Calculated properties

* Ge dangling bond (backed by two Ge and one Si) with added H near the interface of SiO2 on relaxed Si0.25Ge0.75(001), 0.5 Å into the Si0.25Ge0.75 from interface 2: r²SCAN (remark: one site in one model; a lower structure may be missing; the same calculation in HSE06 missed its lab check) passivation reaction energy (negative if exothermic) exchanging atoms with H2 molecules (Fermi level at mid-gap of Si0.25Ge0.75) -0.77 eV
* cubic rocksalt (B1) Al0.75Sc0.25N with 8.33% yttrium substitution on the cation sublattice, stress-free, one quasi-random Al32Sc12Y4N48 cell: r²SCAN+rVV10 volume per cation site 19.32 Å³
* a-InGaZnO4 (cooling rate 270 K/ps), O atom (neighbours Ga at 1.88 Å (which has 5 O), In at 2.15 Å (5 O), Ga at 2.15 Å (5 O); 2.63 Å from the defect) at an O vacancy holding one H (charge +1; as H on metal; the missing O was bonded to 1 In, 1 Ga and 2 Zn; nearest metals Ga at 1.9 Å, In at 2.2 Å, Zn at 2.3 Å, Zn at 2.5 Å and Zn at 3.6 Å): r²SCAN ΔSCF (remark: not checked against measurements; a learned potential made the glass; includes a lasting rearrangement of the glass; without the cell's charged background, about 0.2 eV higher per unit of positive charge) core-level O 1s binding-energy shift (relative to its element's mean in the defect-free film) -0.23 eV
* the reaction CH3CCHCCH3* → CH3CCHCCH2* + H* on Al/Ir-terminated IrAl(110): harmonic transition-state theory on rev-vdW-DF2 (remark: this method missed its lab check on barriers) log10 of the forward rate constant in s⁻¹ (200 °C) 2.0, log10 of the forward rate constant in s⁻¹ (300 °C) 3.8, log10 of the forward rate constant in s⁻¹ (400 °C) 5.1, log10 of the backward rate constant in s⁻¹ (300 °C, per site at unit coverages) 5.7
* the gas-phase dissociation CF3SF5⁺ (in loosely held pieces) → SF5CF2⁺ + F, parent molecule: trifluoromethylsulfur pentafluoride: ωB97M-V//ωB97X-D3(BJ) (remark: not checked against measurements) dissociation energy at 0 K 3.96 eV
* ligand loss from W((CH3)3CN)2* to give W((CH3)3CN)* and (CH3)3CN* on W(110): harmonic transition-state theory on rev-vdW-DF2 (remark: this method missed its lab check on barriers; no saddle, and the path may rise further) log10 of the forward rate constant in s⁻¹ (200 °C) 4.5, log10 of the forward rate constant in s⁻¹ (300 °C) 5.9, log10 of the forward rate constant in s⁻¹ (400 °C) 6.9
* beta-trisilicon tetranitride (space group P6_3/m, no. 176), tin replacing silicon, neutral: PBEsol (partly with r²SCAN force constants) + T-matrix (remark: not checked against measurements; this method makes the pure crystal's conductivity far too high) resonant phonon-scattering frequency 3.8 THz
* hydroxylated monoclinic ZrO2(-111), with 4.5 bridging OH per nm², reaction [C4H9O]* + Ru(tmm)(CO)3 → [C4H9O]Ru(tmm)(CO)2* + CO (Ru(tmm)(CO)3 = tricarbonyl(trimethylenemethane)ruthenium) at a full inhibitor layer of butanal (bound by butanal + H* → C4H9O*; 3.0 per nm²), less one molecule per cell,, 1.33 nm² cell: rev-vdW-DF2//r²SCAN+rVV10 (remark: not checked against measurements) reaction energy (from the separated reactants to the adsorbed products) 0.79 eV